{"compound": "amorphous In-Ga-Zn oxide (In:Ga:Zn = 3:1:1)", "system": "O atom (neighbours Zn at 1.90 Å (which has 4 O), In at 2.15 Å (5 O), Zn at 2.17 Å (4 O), In at 2.20 Å (5 O); 2.13 Å from the defect) at an O vacancy holding one H (charge +1; as H on metal; the missing O was bonded to 2 In and 2 Zn; nearest metals Zn at 1.5 Å, In at 2.2 Å, In at 2.3 Å, Zn at 2.3 Å and Zn at 3.4 Å)", "method": "DFT-r2SCAN", "remark": "not checked against measurements; a learned potential made the glass; without the cell's charged background, about 0.2 eV higher per unit of positive charge; with the core hole its sign may differ", "ΔEB(O 1s, initial state) with respect to the pristine-film O average [eV]": -0.54, "initial-state O 1s core-level shift (CLS) from the same atom's binding energy in the pristine structure [eV]": -1.02}
{"compound": "amorphous indium-zinc oxide (1:3 In:Zn)", "system": "O atom (bonded to 2 In and 1 Zn; to 3 In and 1 Zn without the defect; 1.34 Å from the defect) at interstitial H (charge +1; as a hydroxyl; nearest metals Zn at 2.4 Å, Zn at 2.5 Å, In at 2.6 Å, In at 2.7 Å and In at 2.7 Å)", "method": "DFT-r2SCAN", "remark": "not checked against measurements; a learned potential made the glass; without the cell's charged background, about 0.2 eV higher per unit of positive charge; with the core hole its sign may differ", "ΔEB(O 1s, initial state) with respect to the pristine-film O average [eV]": 0.04, "initial-state O 1s core-level shift (CLS) from the same atom's binding energy in the pristine structure [eV]": 0.00}